Within r2SCAN+U, CuTi2O5 in C2/c is found to have a mean Bader basin volume (Cu) of 9.1 Å³, a mean Bader basin volume (Ti) of 7.0 Å³ and a mean Bader basin volume (O) of 12.4 Å³. ordered MgIn0.2Ga0.8 in P4/mmm was studied in r2SCAN, where its mean Bader basin volume (Mg) equals 6.8 Å³, its mean Bader basin volume (In) equals 36.0 Å³ and its mean Bader basin volume (Ga) equals 31.2 Å³. Gd6Co2Al in Immm was studied in r2SCAN, where its mean Bader basin volume (Gd) equals 24.3 Å³, its mean Bader basin volume (Co) equals 24.6 Å³ and its mean Bader basin volume (Al) equals 36.7 Å³. Sr2Mg2Au in C2/c was studied in r2SCAN, where its mean Bader basin volume (Sr) equals 24.3 Å³, its mean Bader basin volume (Mg) equals 25.6 Å³ and its mean Bader basin volume (Au) equals 54.2 Å³.